With rev-vdW-DF2, we obtain for subsurface interstitial B under the Ru(10-10) surface (1.4 B atoms/nm², most stable site 2.15 to 4.3 Å deep) a vibrational frequency of B in the fixed host (lowest of three modes) of 648 cm⁻¹, a vibrational frequency of B in the fixed host (middle of three modes) of 693 cm⁻¹ and a vibrational frequency of B in the fixed host (highest of three modes) of 705 cm⁻¹.